First-principles data

Task: estimate the HSE06+D3 result for Cu2WSe4 (I-42m).
Answer: calculated electronic band gap 1.85 eV

Task: estimate the band alignment in G0W0 (on r²SCAN's bands) result for the PbSnF$_{8}$ (101) surface (I$\bar{4}$m2).
Answer: G0W0 ionization potential 12.63 eV and one-shot GW electron affinity at the most stable facet 7.27 eV

Task: estimate the r²SCAN result for the NiPtGe (001) surface (P4/nmm) (no spin).
Answer: surface energy σ 1.35 J/m²

Q: What does HSE give for GeO (Pca21)?
A: The calculated electronic band gap is 2.67 eV.

Q: What does Golden-rule ionisation rates on PBE orbitals with energies corrected to HSE06 give for a 30-µm-thick 4H-GaN layer with a doping concentration of 2 × 10¹⁵ cm⁻³?
A: The ionization threshold energy of holes is 4.31 eV.

Task: estimate the r²SCAN+rVV10 result for ThHf$_{3}$Sb (Cmcm).
Answer: formation energy -0.40 eV atom⁻¹

Q: What does r²SCAN+rVV10 give for the CaPd$_{2}$Ge$_{2}$ (101) surface (I4/mmm)?
A: The work function φ is 3.42 eV.

Task: estimate the VASP (PBEsol) result for a crystal of GaAs with beryllium doping of 10^20 per cm³, thermally annealed at 400 °C following 750 °C growth at anion share 0.6 under hydrogen at 10^−1 bar (remark: in holes, at the solubility limit).
Answer: log10 doping limit (cm⁻³) 20.73

Q: What does HSE give for CuBSeS (Cc)?
A: The calculated electronic band gap is 2.37 eV.

Task: estimate the r²SCAN+D4 result for HgWO$_{4}$ (C2/c).
Answer: formation energy -1.73 eV atom⁻¹
In experiments on it, the formation enthalpy is -937 kJ/mol (298 K).

Q: What does VASP (RPBE) give for Pt$_{3}$In/Re(0001) under +0.5% strain at 250 °C?
A: The minimum energy change for swapping with a second-layer atom is 1.11 eV, the ΔE for CO adsorption is -0.768 eV, the M–CO stretching frequency of atop CO is 432 1/cm and the C–O stretching frequency of atop CO is 2048 1/cm.

Task: estimate the r²SCAN result for InTiAsO$_{6}$ (P$\bar{3}$1c).
Answer: mean atomic volume 10.8 Å3/atom